amorphous InGaZnO4, O atom (bonded to 1 In, 1 Ga and 1 Zn; 2.55 Å from the defect) at an O vacancy holding one H (charge -1; as H on metal; the missing O was bonded to 1 In and 2 Zn; nearest metals Zn at 1.9 Å, In at 2.2 Å, Zn at 2.4 Å, Ga at 3.0 Å and Zn at 3.5 Å)
functional: HSE06 on r2SCAN geometries
remark: such values missed their lab check; a learned potential made the glass; metals trap two of the electrons, and in HSE06 such forms are almost never as stable as charge +1
¹⁷O C_Q: 5.88 MHz